Computed values

Task: estimate the DFT (PBEsol) result for MgAlIn2 (space group I-4m2, tetragonal) (ε_biax = +3% in the (001) plane, all other strains zero).
Answer: density of states within about 0.2 eV of the Fermi energy 0.415 states/eV per atom, Fermi-surface average of vF 12.08 10⁵ m/s and mean in-plane stress σ∥ (positive = tensile) 2.741 GPa

Task: estimate the DFT (r2SCAN) result for Sc4Zr (space group I4/m).
Answer: density of states within about 0.2 eV of the Fermi energy 1.375 states/eV per atom, Drude ħω_p (rms average over x, y and z) 2.427 eV, Drude ħω_p (ab-plane component) 2.325 eV, bare c-axis plasma frequency ωp,c 2.620 eV, directionally averaged resistivity–mean free path product 19.06 10⁻¹⁶ Ω m² and ρ0λ within the basal plane 20.26 10⁻¹⁶ Ω m²

Q: What does DFT (r2SCAN) give for BaCoCu2O4 (space group P4/mmm, tetragonal) (remark: doubtful: the run may have ended in a false, metastable or unconverged electronic or spin state)?
A: The density of states within about 0.2 eV of the Fermi energy is 0.680 states/eV per atom, the spin polarisation of the electronic states near the Fermi level is -77.43 % and the highest spin moment of any atom is 1.581 μ_B.

Task: estimate the DFT (r2SCAN) result for Ni2Al (space group I4/mcm, tetragonal) (pressure: 8 GPa).
Answer: density of states within about 0.2 eV of the Fermi energy 0.555 states/eV per atom

Q: What does DFT (PBEsol) give for MoMgZn2 (space group P4/mmm, tetragonal)?
A: The density of states within about 0.2 eV of the Fermi energy is 0.481 states/eV per atom, the Fermi-surface average of vF is 5.686 10⁵ m/s, the Voigt–Reuss–Hill shear modulus is 30.10 GPa, the VRH-averaged elastic modulus E is 82.64 GPa, the elastic constant C11 is 221.2 GPa and the elastic constant C12 is 46.78 GPa.

Q: What does hybrid DFT (HSE06) give for CaPtN (space group P4_2/mmc, tetragonal) (+1.5% (110) biaxial strain)?
A: The density of states within about 0.2 eV of the Fermi energy is 0.246 states/eV per atom, the ΔE vs. the undeformed cell is 2.446 meV per atom and the mean in-plane stress σ∥ (positive = tensile) is 1.624 GPa.

Q: What does r2SCAN+SOC give for In2As (space group P6_3/mmc, hexagonal) (remark: doubtful)?
A: The density of states within about 0.2 eV of the Fermi energy is 0.327 states/eV per atom.

Q: What does hybrid DFT (HSE06) give for WCo3Al2 (space group P4/mmm)?
A: The density of states within about 0.2 eV of the Fermi energy is 0.159 states/eV per atom, the Voigt–Reuss–Hill shear modulus is 172.1 GPa, the VRH-averaged elastic modulus E is 418.0 GPa, the elastic constant C11 is 499.9 GPa, the elastic constant C12 is 109.1 GPa and the elastic constant C13 is 139.4 GPa.